First-principles data

crystal; space group; case; functional; remark; result
CrHf2Zn; P4/mmm, No. 123; -; DFT-r2SCAN; -; density of states within about 0.4 eV of the Fermi energy 1.027 states/eV per atom
AgCuGaSc; F-43m, No. 216; -; WC; -; density of states within about 0.4 eV of the Fermi energy 0.370 states/eV per atom
B2Ir3Pu; P6/mmm, No. 191; -; PBEsol+SOC; -; "density of states within about 0.4 eV of the Fermi energy 0.837 states/eV per atom; maximum site-projected spin moment 4.754 μB; largest magnitude of the atomic orbital moment μL 2.942 μB"
In3Ir4Pb3; P2/m, No. 10; 1 + 1 superlattice; DFT-PBEsol; -; "density of states within about 0.4 eV of the Fermi energy 0.444 states/eV per atom; Voigt–Reuss–Hill shear modulus 35.95 GPa; VRH Young's modulus 98.83 GPa; Poisson's ratio (Voigt–Reuss–Hill average) 0.375; longitudinal sound speed in the polycrystalline material 3.566 km s⁻¹; polycrystalline shear wave velocity 1.596 km s⁻¹"
ordered Cd0.5Hg0.5S; P4/mmm, No. 123; 1 + 1 superlattice; MS-B86bl; -; density of states within about 0.4 eV of the Fermi energy 0.230 states/eV per atom
Al3IrRh2; P4/mmm, No. 123; -; HSE12s; -; density of states within about 0.4 eV of the Fermi energy 0.206 states/eV per atom
tetragonal germanium arsenide; -; -; DFT-r2SCAN; -; density of states within about 0.4 eV of the Fermi energy 0.240 states/eV per atom
AlAuSn; Pmmn, No. 59; 2 + 2 superlattice; DFT-r2SCAN; -; density of states within about 0.4 eV of the Fermi energy 0.297 states/eV per atom
Ag2As2Sn; P-3m1, No. 164; -; WC; -; density of states within about 0.4 eV of the Fermi energy 0.424 states/eV per atom
BCSc4; Imma, No. 74; 1 + 1 superlattice; MGGAC; -; density of states within about 0.4 eV of the Fermi energy 0.709 states/eV per atom
Cl2LaPrS2; P4mm, No. 99; 1 + 1 superlattice; DFT-PBEsol; -; "density of states within about 0.4 eV of the Fermi energy 0.903 states/eV per atom; spin polarisation of the electronic states near the Fermi level 99.72 %; maximum site-projected spin moment 1.927 μB"
CoFeRu4Sc6; P4/mmm, No. 123; 2 + 2 superlattice; DFT-r2SCAN; doubtful; "density of states within about 0.4 eV of the Fermi energy 0.696 states/eV per atom; spin polarisation of the electronic states near the Fermi level -17.70 %; maximum site-projected spin moment 2.444 μB"
RhTa; P4/mmm, No. 123; -; DFT-HSE06; -; density of states within about 0.4 eV of the Fermi energy 0.611 states/eV per atom
Pd2Si; Fm-3m; -; DFT-r2SCAN; -; density of states within about 0.4 eV of the Fermi energy 0.469 states/eV per atom
Cu2InNi2Y; P-4m2, No. 115; 2 + 2 superlattice; MS-B86bl; -; density of states within about 0.4 eV of the Fermi energy 0.641 states/eV per atom
GaGeSiY; P4/mmm, No. 123; 1 + 1 superlattice; TM; -; density of states within about 0.4 eV of the Fermi energy 0.400 states/eV per atom
zirconium(IV) sulfide; Fm-3m, No. 225; -; DFT (LDA); -; density of states within about 0.4 eV of the Fermi energy 0.412 states/eV per atom
WC-type molybdenum mononitride; -; -; MGGAC; -; density of states within about 0.4 eV of the Fermi energy 0.573 states/eV per atom
CuNi; P-6m2, No. 187; 1 + 1 superlattice; SOGGA; -; density of states within about 0.4 eV of the Fermi energy 1.204 states/eV per atom
InSb4Tl; P6/mmm, No. 191; 1 + 1 superlattice; DFT (LDA); -; density of states within about 0.4 eV of the Fermi energy 0.474 states/eV per atom
Ag2Pd3Sb; Cmmm, No. 65; -; r2SCAN+SOC; -; density of states within about 0.4 eV of the Fermi energy 0.387 states/eV per atom
HfTiV4Mo2N4; Pmn21; 2 + 2 superlattice; DFT-PBEsol; -; density of states within about 0.4 eV of the Fermi energy 0.709 states/eV per atom
CHfNbS; P-6m2, No. 187; -; DFT-HSE06; -; density of states within about 0.4 eV of the Fermi energy 0.268 states/eV per atom
Ru2Si2Zr; I4/mmm, No. 139; -; DFT-HSE06; -; density of states within about 0.4 eV of the Fermi energy 0.269 states/eV per atom
Fe2Ni2V; C2/m, No. 12; -; DFT-r2SCAN; "not the ground state; doubtful"; "density of states within about 0.4 eV of the Fermi energy 0.844 states/eV per atom; spin polarisation of the electronic states near the Fermi level -34.58 %; maximum site-projected spin moment 2.675 μB"
Ta3Fe2; I4/mmm; -; DFT-HSE06; -; "density of states within about 0.4 eV of the Fermi energy 0.626 states/eV per atom; spin polarisation of the electronic states near the Fermi level -18.32 %; maximum site-projected spin moment 2.622 μB"
AsBiFe2NSr2; Cm, No. 8; 1 + 1 superlattice; DFT (LDA); "not the ground state; doubtful"; density of states within about 0.4 eV of the Fermi energy 0.668 states/eV per atom
MnMoV2; Immm, No. 71; -; mBEEF; -; density of states within about 0.4 eV of the Fermi energy 0.674 states/eV per atom
AlCr2Fe; Immm, No. 71; -; rSCAN; -; density of states within about 0.4 eV of the Fermi energy 0.681 states/eV per atom
PtY3Zn2; P4/mmm, No. 123; -; DFT-r2SCAN; -; density of states within about 0.4 eV of the Fermi energy 0.584 states/eV per atom
In8S2SeTe; Pmm2, No. 25; 1 + 1 superlattice; DFT-PBEsol; doubtful; density of states within about 0.4 eV of the Fermi energy 0.286 states/eV per atom
CdCo2Nd; Pmma, No. 51; -; DFT-PBEsol; doubtful: the run may have ended in a false, metastable or unconverged electronic or spin state; "density of states within about 0.4 eV of the Fermi energy 2.497 states/eV per atom; spin polarisation of the electronic states near the Fermi level 40.45 %"